Measurements on MgGeO3 (Pnma) find a bulk modulus of 229 GPa (perovskite). According to PBEsol, perovskite magnesium metagermanate has a bulk modulus of 201 GPa.
According to PET-MAD-S 1.6 (machine-learned potential), WTi2SnS8 (space group C2/m) has a bulk modulus of 40 GPa.
At the PET-MAD-S 1.6 (machine-learned potential) level, In3Ga2AlP6 (space group Cm) shows a bulk modulus of 72 GPa.
According to SevenNet-l3i5 (machine-learned potential), Cs2AgYF6 (space group Fm-3m) has a bulk modulus of 37 GPa.